DFT results

ordered Sc$_{0.5}$Al$_{0.5}$N (Pm, No. 6), Si-on-N substitution (Si$_{N}$) (site 3 of 6), on 1 of 12 sublattice sites by HSE06 -> calculated largest energy gap near the Fermi level 0.225 eV, calculated energy gap between occupied and unoccupied states 0.000 eV
SrTaNO$_{2}$ (P4mm, No. 99), neutral Sr monovacancy (V$_{Sr}$), supercell size: 30 atoms, reference: pure elements by SevenNet-0 (machine-learned potential) -> formation energy 5.6 eV
zirconium niobium aluminum carbide ZrNbAlC (P6$_{3}$mc, No. 186), Ta-on-Nb substitution (Ta$_{Nb}$), on 1 of 8 sublattice sites by HSE12s -> N(E) within ~0.4 eV of E$_{F}$ 0.276 states/eV per atom
In2PbF4 (I4/mmm), sheet, 2 layers by HISS+SOC -> calculated VBM–CBM gap 1.6 eV
Ti3Se4 (P63/m), Re substituting for Ti, 1 in 12 by v2-sregTM -> N(E) within ~0.4 eV of E$_{F}$ 0.626 states/eV per atom
Rh3CuZn2, (010) film, about 13 Å thick ({110} on the underlying cubic axes) by HSE06 -> calculated VBM–CBM gap 0.0 eV
radium gallium bromide RaGa$_{2}$Br$_{6}$ (R3, No. 146), sheet, 4 layers thick by rVV10 -> electron band mass 0.88 mₑ
PtPd3Te4Se4 (Cm) by r2SCAN+D3(BJ) -> ρ$_{calc}$ 8.444 g/cm^3, average distance from each atom to its closest neighbor 2.598 Å, lattice parameter a 9.974 Å, lattice parameter b 7.803 Å, c-axis lattice parameter 8.359 Å, ∠(a, c) of the conventional cell 125.9 degrees
strontium lanthanum indium nitride SrLa$_{2}$InN (P2/m, No. 10), Fe-on-In substitution (Fe$_{In}$), on 1 of 6 sublattice sites by PBEsol -> substitution energy 2.7 eV
hafnium palladium germanide HfPdGe (P6$_{3}$mc, No. 186) by LDA -> N(E) within ~0.4 eV of E$_{F}$ 0.262 states/eV per atom
tantalum lead sulfide TaPbS$_{2}$ (Cmcm, No. 63) by r2SCAN -> lattice parameter a 3.365 Å, lattice parameter b 5.816 Å, c-axis lattice parameter 17.91 Å, ρ$_{calc}$ 8.572 g/cm^3, average distance from each atom to its closest neighbor 2.590 Å, mean interatomic distance between sulfur and its 3 nearest neighbouring atoms 2.476 Å
intermetallic Ir$_{2}$NiGa (Fm-3m, No. 225), Pt-on-Ir substitution (Pt$_{Ir}$), on 1 of 16 sublattice sites by PBEsol+DMFT -> max. long-lived d moment (PM state) 0.377 μB, maximum equal-time d-shell moment 1.073 μB
WNbTe₄ (P-3m1, No. 164), neutral W monovacancy (VW), 48 atoms per supercell, pure elements as reference by r2SCAN+rVV10 -> formation energy 2.6 eV
gold tin antimonide AuSn$_{4}$Sb$_{5}$ (Fmmm, No. 69) by HSE06 -> N(E) within ~0.4 eV of E$_{F}$ 0.455 states/eV per atom
Be$_{2}$Sn$_{2}$PAs$_{3}$ (C2, No. 5) by r2SCAN -> direction-averaged hole mass m$_{h}$ (harmonic mean) 0.189 mₑ
(110) intermetallic Sc$_{4}$ZrAg$_{5}$ surface (P4/mmm, No. 123), 9.5-Å-thick slab by HSE06 -> N(E) within ~0.2 eV of E$_{F}$ 0.762 states/eV per atom
Pt₃TeSSe₄ (P3m1, No. 156), Fe-on-Te substitution (FeTe), substituted fraction x = 1/4 by r2SCAN+rVV10 -> N(E) within ~0.4 eV of E$_{F}$ 0.239 states/eV per atom, spin polarisation near the Fermi level 10.69 %, net spin magnetic moment per cell 4.295 μB, maximum site-projected spin moment 3.542 μB
ordered InP$_{0.125}$As$_{0.875}$ (Cm, No. 8) by r2SCAN -> lattice parameter a 29.16 Å, lattice parameter b 4.294 Å, c-axis lattice parameter 7.436 Å
lithium chromium chloride Li$_{5}$CrCl$_{8}$ (Cmmm, No. 65), neutral Cr antisite on the Li site (Cr$_{Li}$) (site 2 of 2), supercell of 28 atoms by LDA (remark: doubtful) -> calculated largest energy gap near the Fermi level 1.054 eV
yttrium silver zirconium sulfide YAgZrS$_{4}$ (Imma, No. 74) by DD-PBE0 -> calculated largest energy gap near the Fermi level 1.423 eV, calculated energy gap between occupied and unoccupied states 1.423 eV
tungsten molybdenum vanadium oxide W$_{2}$MoVO$_{8}$ (Cmmm, No. 65), (010) facet, 3.4-Å-thick slab by HSE06 -> maximum site-projected spin moment 2.049 μB
intermetallic TiRuAl$_{5}$ (P4/mmm, No. 123), neutral Ti monovacancy (V$_{Ti}$), supercell size: 28 atoms, reference: pure elements by HSE06 (remark: doubtful: it includes the strain energy of another functional's geometry) -> formation energy 1.7 eV
SrBiBS4 (C2/m), (110) surface, 11.2 Å film by HSE12 -> calculated VBM–CBM gap 3.2 eV
thallium manganese tin bromide Tl$_{2}$MnSnBr$_{6}$ (R-3, No. 148) by DD-r2SCANH -> net spin moment 0.5 μ_B/atom